Simulation summary

At the r²SCAN level, Zn substituting for Al at the Σ3 (111)[1-10] symmetric tilt grain boundary in CsCl-type IrAl (most stable site, one solute atom per 0.62 nm²) shows a d_min(Zn-Ir) at the Zn solute of 2.78 Å, a d_min(Zn-Al) at the Zn solute of 3.11 Å, a net atomic charge of the Zn solute (Bader) of 0.63 e and a volume of the Voronoi polyhedron around the Zn solute of 17.5 Å3.